Computed values

Q: What does optB88-vdW//rev-vdW-DF2 give for the reaction Ti(N(CH3)2)2(Cp)* → Ti(N(CH3)2)(Cp)* + N(CH3)2* on Si/Ti-terminated C54-TiSi2(131) (axes a < b < c) (remark: the same calculation in rev-vdW-DF2 missed its lab check; no saddle was found on the path)?
A: The top of the proposed energy profile, referenced to the adsorbed reactant is 0.13 eV.

Q: What does PBEsol on HSE06 geometries give for Sc on Hf's site next to Ti on Hf's site in HfZrO4 in Pc (polar orthorhombic phase, Hf and Zr in alternate (001) planes, charge 0, spin 1/2, about C1 symmetry, nucleus: Zr with 7 O at 2.03 to 2.26 Å, 3.16 Å from the atom with the most spin) (remark: not checked against measurements; a lower, rearranged state exists)?
A: The e²qQ/h (⁹¹Zr) is -36.0 MHz.

Q: What does r²SCAN on HSE06 geometries give for a carbon interstitial next to beryllium at a substitutional site in cubic diamond (carbon) (charge -1, spin 1/2, about C1 symmetry, nucleus: C with 4 C at 1.44 to 1.57 Å, 2.26 Å from the atom with the most spin) (remark: this charge is never the stable one; in a test radical the isotropic part was over 25% off the all-electron value)?
A: The isotropic HFCC for ¹³C is 73.5 MHz and the ¹³C anisotropic hyperfine parameter b (A∥ = a + 2b) is 5.77 MHz.

Task: estimate the r²SCAN result for Bi-doped GaN (P63mc, 1.39% of N sites substituted, 6.1×10²⁰ cm⁻³) (periodically repeated neutral dopants, lattice constants fixed at the undoped r2SCAN values, no SOC) (remark: not checked against measurements).
Answer: calculated average energy of the Bi p in-gap band measured from the valence-band maximum 0.93 eV, calculated bottom of the Bi p in-gap level, above E_VBM 0.83 eV, calculated top of the Bi p level in the gap, above the valence band edge 1.04 eV, electron filling of the bismuth p level in the bandgap 100 % and Bi-projected weight of the Bi p-derived gap state 33 %

Q: What does r²SCAN ΔSCF give for a rhenium-for-hafnium substitution in monoclinic hafnium oxide (charge +3, atom: Hf with 7 O at 2.03 to 2.29 Å, 4.0 Å from the defect) (remark: such values missed their lab check, which had only other elements; the frozen core may make Hf's shifts 10 to 20% too large)?
A: The Hf 4f BE shift vs. pristine crystal is 0.76 eV, the initial-state term of ΔE_B(Hf 4f) (defective minus perfect crystal) is 0.77 eV and the final-state contribution to the Hf 4f core-level shift relative to the perfect crystal is -0.01 eV.

Task: estimate the GGA-PBEsol result for diffusion of Cu along the Σ11 (332)[1-10] symmetric tilt GB in fcc Al (remark: the same calculation in r2SCAN missed its lab check).
Answer: energy difference between substitutional Cu and the most stable state of Cu there 0.23 eV, energy of substitutional Cu paired with an Al-site vacancy, relative to the lowest-energy Cu state there 0.50 eV and relative stability of the Cu interstitial/interstitialcy (energy above the lowest-energy Cu state there) 0.00 eV

Q: What does r²SCAN on HSE06 geometries give for the iron interstitial next to gold at a substitutional site in diamond cubic silicon (charge -1, spin 2, about Cs symmetry, nucleus: Si with 4 Si at 2.33 to 2.36 Å, 4.74 Å from the atom with the most spin, mean of 2 alike) (remark: the ground state is unsure)?
A: The ∫(ρ↑ − ρ↓) dV over the atom's Voronoi cell is 0.049 electrons.

Task: estimate the RPBE on r²SCAN geometries result for dissolved Sn in Ni3Si in Pm-3m (rich limits set by the pure elements or spontaneous vacancies, ignoring other compounds) (remark: the same calculation in r2SCAN missed its lab check; this route is in doubt).
Answer: activation energy for Ni-vacancy-mediated diffusion at equilibrium under Ni-rich conditions, referenced to the most stable site 4.02 eV and activation energy for Ni-vacancy-mediated diffusion at equilibrium under Si-rich conditions, referenced to the most stable site 1.40 eV

Q: What does TASK on r²SCAN geometries give for cubic SrTiO3 (Pm-3m) doped with Ta on 12.5% of the Ti sites (2.1×10²¹ cm⁻³) (periodically repeated neutral dopants, lattice constants fixed at the undoped r2SCAN values, no SOC) (remark: not checked against measurements)?
A: The calculated undoped band-gap energy E_g0 is 2.708 eV.

Q: What does rev-vdW-DF2 give for the band of the C-H stretch of CH bonded to two C and Zr (5 modes per cell) at the reacting site after the step O-SiMe3* + ZrCp(NMe2)3 → O-Zr(C5H5)(NMe2)2* + SiMe3(NMe2) (earlier: SiMe3(NMe2) binds at O-H and loses NMe2 as HNMe2) on α-cristobalite SiO2(101) with 4.9 single silanols per nm² (1.6 nm² cell) (remark: not checked against measurements; the product may have lower forms)?
A: The absolute IR intensity A per cell (E-field perpendicular to the surface) is 4.4 km/mol.

Task: estimate the r²SCAN molecular dynamics result for the recoil ejection of Br from the surface of amorphous InGaZnO4 loaded with 1.7 nm⁻² HBr, starting from the bare surface (1.16 nm² slab at 0 K, Br launched along the outward normal from 0.52 Å below the top atom, 1 bond to substrate Ga) (remark: not checked against measurements; a learned potential made the glass).
Answer: outward E_kin of Br after escape (estimate for 4.917 eV recoil) 0.11 eV and outward E_kin of Br after escape (estimate for 5.836 eV recoil) 1.28 eV

Task: estimate the HSE result for C_O with added H near the a-SiO2/a-InGaZnO4 interface (1.2 Å from interface 1 on the amorphous SiO2 side) (remark: one site in one model; includes a wider rearrangement of the stack; an unsure charge correction; its depth differs with its charge; the passivant doesn't stay bonded at the defect; not checked against measurements).
Answer: E_b (positive if bound) vs. interstitial H 4.1 Å into amorphous SiO2, E_F at the valence band maximum of amorphous InGaZnO4 0.06 eV

Task: estimate the B3LYP-D4/C-PCM result for the reaction intermediate for oxidation of the Si-Ge bond in SiH2(GeH3)-GeH3 (SiGe cluster) by aqueous HO2⁻ (1 further explicit water, etchant at 1 mol/L, multistep oxidation; at this point: adduct).
Answer: interatomic distance r(Si-Ge) for the bond to the departing group 2.411 angstrom, length of the new Si-O bond 1.865 angstrom and bond angle between the newly attached and departing groups 86 degrees

Task: estimate the HSE06 on r²SCAN geometries result for a Zn atom (neighbours O at 1.89, 1.98, 2.01 and 2.18 Å; nearest metal Zn at 2.92 Å; 4.2 Å from the defect) at an O vacancy holding one H (charge 0; as H on metal; the missing O was bonded to 2 Ga and 1 Zn; nearest metals Ga at 1.8 Å, Ga at 1.8 Å, Zn at 2.2 Å, Ga at 3.0 Å and Zn at 3.1 Å) in amorphous ternary oxide containing gallium and zinc in a mole ratio of 2 to 1 (remark: a learned potential made the glass; this form is never the stable one in HSE06).
Answer: N_s↑ − N_s↓ in the atom's PAW sphere 0.004 electrons, p-orbital spin population in the atom's PAW sphere 0.000 electrons and d-orbital spin population in the atom's PAW sphere 0.003 electrons

Task: estimate the r²SCAN ΔSCF on r²SCAN+rVV10 geometries result for a surface O atom (bonded to 2 Zn, and to Si of the adsorbate; 0.5 Å above the adsorbate-free surface's top heavy atom) beside the adsorbed product of the step SiH3* → SiH2* + H* (earlier: SiH3(NiPr2) dissociates at its bond to NiPr2) on bare wurtzite ZnO(10-10) surface (at a coverage of 0.75/nm²) (remark: its lab check passed, but had no case like this; the product may have lower forms).
Answer: O 1s binding energy (referenced to the vacuum level of the adsorbate-free surface, calibrated to one measured line) 536.38 eV, O 1s relative binding energy (substrate line set to zero) 0.91 eV, initial-state part of BE(O 1s) − BE(substrate O 1s) 0.42 eV and screening component of the substrate-referenced oxygen 1s binding-energy shift 0.49 eV

Q: What does r²SCAN molecular dynamics give for the recoil ejection of GeF from the surface of pristine Ge(100) in the p(2×2) buckled-dimer reconstruction after an uptake of 1.6 F atoms nm⁻² (GeF group with 3 Ge–Ge bonds to the solid and its Ge at 1.68 Å below the outermost atom, launched as a whole along the outward normal, 1.28 nm² surface cell, T = 0 K) (remark: this method missed its lab check on differences between elements' cohesive energies; the threshold for a recoil of one of its atoms alone could be quite different)?
A: The recoil energy threshold is 5.56 eV and the ratio of threshold recoil energy to frozen-atom removal energy is 1.22.

Q: What does r²SCAN give for H_i diffusion in titanium silicon carbide in #194 (highest-energy TS for 3D migration, H neighbors: 1 C)?
A: The ħω of H (softer of two modes perpendicular to the path, fixed host) is 255 meV and the higher H vibrational frequency ħω normal to the jump path in a rigid host lattice is 308 meV.

Task: estimate the r²SCAN result for an O atom (bonded to 1 In and 3 Zn; 2.79 Å from the defect) at an O vacancy holding one H (charge +1; as H on metal; the missing O was bonded to 1 In and 2 Zn; nearest metals Zn at 1.8 Å, Zn at 1.9 Å, In at 2.4 Å, In at 3.4 Å and Zn at 3.5 Å) in amorphous ternary oxide containing indium and zinc in a mole ratio of 1 to 1 (remark: not checked against measurements; a learned potential made the glass; without the cell's charged background, about 0.2 eV higher per unit of positive charge; with the core hole its sign may differ).
Answer: initial-state contribution to the O 1s binding energy shift from the average over O atoms in the defect-free film 0.09 eV and initial-state oxygen 1s core-electron binding energy minus that of the same atom without the defect 0.11 eV

Task: estimate the ωB97X-D3(BJ) result for the gas-phase protolysis Al(CH3CH(CH3)O)(CH3)(OH) + H2O → Al(CH3CH(CH3)O)(OH)2 + CH4.
Answer: reaction entropy change ΔS at 298 K and a pressure of 1 bar -23.1 J/(mol K) and ZPE correction to ΔH_rxn 4.3 kJ/mol

Q: What does r²SCAN+rVV10 give for the reaction Be (adatom) + Ga (top layer) → Be (top layer) + Ga (adatom) (incorporation of an adatom) on clean (110)-oriented GaSb surface (lateral cell area of 1.58 nm²) (remark: includes a rearrangement of the surface)?
A: The Bader charge of Be as an adatom is 1.35 e.

Q: What does LAK with a full core hole on r²SCAN geometries give for an O atom (neighbours Ga at 1.88 Å (which has 4 O), In at 2.13 Å (5 O), In at 2.17 Å (6 O); 2.78 Å from the defect) at an O vacancy (charge +2; the missing O was bonded to 2 In, 1 Ga and 1 Zn; nearest metals In at 2.0 Å, Zn at 2.0 Å, In at 2.4 Å, Ga at 2.6 Å and Ga at 3.6 Å) in In-Ga-Zn oxide (amorphous, 2:3:1 metal atomic ratio) (broadening of 1 eV, energy axis shifted so the ZnO peak matches experiment) (remark: such values missed their lab check; a learned potential made the glass)?
A: The X-ray absorption onset E_onset at the O K edge (0.25 Mb criterion) is 531.27 eV, the O K-edge XAS centroid (528–548 eV) is 538.41 eV, the O K-edge XANES peak energy (peak 1 of 4) is 532.9 eV, the E_peak (O K-edge XAS, 2nd of 4 peaks) is 535.0 eV, the E_peak (O K-edge absorption, peak 3 of 4) is 537.9 eV and the energy position of peak 4 of 4 in the O K-edge X-ray absorption near-edge structure is 545.0 eV.

Task: estimate the RPBE result for Sb diffusion within the Σ5 symmetric tilt grain boundary with (210) boundary plane and [001] tilt axis in fcc Ir (remark: the same calculation in r2SCAN missed its lab check).
Answer: activation energy for migration of the Sb–vacancy pair on Ir sites along [001] 2.17 eV, activation energy for migration of the Sb–vacancy pair on Ir sites along [1-20] 2.47 eV, Sb interstitial(cy) migration barrier along [001] 1.20 eV and Sb interstitial(cy) migration barrier along [1-20] 1.94 eV

Q: What does optB88-vdW//rev-vdW-DF2 give for splitting of SiF2CH3* into CH3* + SiF2* on the mixed silicon/titanium-terminated Ti5Si3(0001) surface (remark: not checked against measurements; the program warned about an electronic state)?
A: The reaction energy at infinite separation of the adsorbed species is -0.33 eV.

Task: estimate the harmonic transition-state theory on r²SCAN+rVV10//rev-vdW-DF2 result for H* elimination from adsorbed Ni(iPr-amd)2 to give Ni(CH3CH(CH2)NC(CH3)NCH(CH3)CH3)(iPr-amd)* on Al/Ni-terminated NiAl(110) precovered with 2.4 CH3/nm² (1.64 nm² cell, iPr-amd: N,N'-diisopropylacetamidinate) (remark: the same calculation in rev-vdW-DF2 missed its lab check on clean surfaces' barriers; DFT didn't follow the whole path; may be too fast, as any rise to the separated fragments isn't counted).
Answer: lg(k_fwd/s⁻¹) at 300 °C 5.6 and lg(k_fwd/s⁻¹) at 400 °C 6.8

Task: estimate the r²SCAN+rVV10 result for Si2H6 adsorbed on a free monolayer of WS2 (coverage 0.72 per nm², intact).
Answer: surface deformation energy 0.00 eV, adsorbate deformation energy 0.05 eV, interaction term of the adsorption energy, with adsorbate and surface in their deformed geometries -0.32 eV and change in nonlocal dispersion energy on adsorption -0.24 eV

Task: estimate the DD-r²SCAN result for Au on Si's site in zinc-blende SiGe in F-43m (an ordered alloy, in its lowest form at each charge) (remark: the spin is unsure; not checked against measurements).
Answer: lowest principal value of the force dipole tensor at defect charge q = +1, Fermi level at the top of the valence band (positive when it dilates the crystal) -1.7 eV, intermediate principal component of the defect elastic dipole in charge state +1, Fermi energy at the valence-band maximum, positive for a defect that expands the host -1.7 eV and maximum eigenvalue of the elastic dipole tensor P_ij for q = +1 and E_F = E_VBM (positive = expansive) 11.7 eV

Q: What does HSE06 on r²SCAN geometries give for an O atom (bonded to 2 Ga and 1 Zn; 3.15 Å from the defect) at interstitial H (charge -1; as a hydroxyl; nearest metals Zn at 2.2 Å, Zn at 2.3 Å, Zn at 2.4 Å, Zn at 2.5 Å and Zn at 2.8 Å) in amorphous ternary oxide containing gallium and zinc in a mole ratio of 1 to 1 (remark: such values missed their lab check; a learned potential made the glass; metals trap two of the electrons; includes a lasting rearrangement of the glass)?
A: The NQCC C_Q for ¹⁷O is 5.57 MHz.

Q: What does PBEsol on HSE06 geometries give for a gallium-for-germanium substitution in argutite (germanium dioxide) (charge 0, spin 1/2, about Cs symmetry, nucleus: O with 3 Ge at 1.89 to 1.90 Å, 2.64 Å from the atom with the most spin, mean of 2 alike)?
A: The ¹⁷O Fermi contact term is -1.57 MHz, the ¹⁷O anisotropic hfi parameter (A∥ − a)/2 is -5.82 MHz, the quadrupolar coupling constant χ of oxygen-17 is 7.09 MHz and the ∫(ρ↑ − ρ↓) dV over the atom's Voronoi cell is 0.034 electrons.

Task: estimate the HSE result for a chlorine-for-oxygen substitution next to an aluminum-for-zirconium substitution in monoclinic zirconia in #14 (charge +1, spin 1/2, on the O site with 3 Zr at a mean 2.09 Å, about C1 symmetry, nucleus: Cl with 1 Al at 2.31 Å, 2 Zr at 2.52 to 2.55 Å and 1 O at 2.63 Å, part of the defect, 2.63 Å from the atom with the most spin) (remark: this charge is never the stable one; the isotropic part lacks core polarization; in a test radical the isotropic part was over 25% off the all-electron value).
Answer: ³⁵Cl principal hyperfine coupling constant of smallest magnitude 0.46 MHz, ³⁵Cl A-tensor eigenvalue with the middle absolute value 0.55 MHz and ³⁵Cl A-tensor eigenvalue with the largest absolute value 34.0 MHz

Task: estimate the HSE06 + one-dimensional multiphonon theory result for an arsenic monovacancy next to a boron-for-gallium substitution in zinc-blende gallium arsenide (net magnetization 1 μB (q = 0), 0 μB (q = -1), metastable geometry for q = 0) (remark: the same atoms are lower as another defect; a lower electronic state was found; the pair isn't bound at some charges; one vibration describes it poorly; other routes probably dominate; such values missed their lab check badly, and real capture can be far faster).
Answer: direct nonradiative multiphonon hole capture cross section at T = 300 K, initial charge state -1 9.5e-23 cm², direct nonradiative multiphonon hole capture cross section at T = 450 K, initial charge state -1 2.6e-21 cm², hole capture coefficient C_p at 300 K by direct multiphonon capture, initial charge state -1 1.5e-15 cm³/s and E_a of the hole-capture cross-section σ_p(T) around 300 K (initial charge state q = -1) 0.21 eV

Task: estimate the GGA-PBEsol result for ruthenium monosilicide in #221 (triaxial tension, σ_1 = σ_2 = σ_3) (remark: past the first instability in r2SCAN).
Answer: negative pressure −P at an average linear strain of 6% 32.0 GPa, negative pressure −P at an average linear strain of 8% 36.9 GPa, negative pressure −P at an average linear strain of 10% 39.9 GPa, negative pressure −P at an average linear strain of 12% 41.5 GPa, negative pressure −P at an average linear strain of 14% 42.1 GPa and negative pressure −P at an average linear strain of 16% 41.9 GPa

Task: estimate the HSE06 ΔSCF on r²SCAN+rVV10 geometries result for a B atom (bonded to 3 Cl, and to F of the surface) of intact adsorbed BCl3 on AlN(0001) surface with three F atoms per four surface Al atoms (at a coverage of 1.00/nm²) (remark: its lab check passed, but had no case like this; the slab has an unscreened polarization field; the slab's own field lowers the top's lines by roughly 0.55 eV against the substrate's; a bond of the surface opens).
Answer: B 1s binding energy (referenced to the vacuum level of the adsorbate-free surface, calibrated to one measured line) 200.46 eV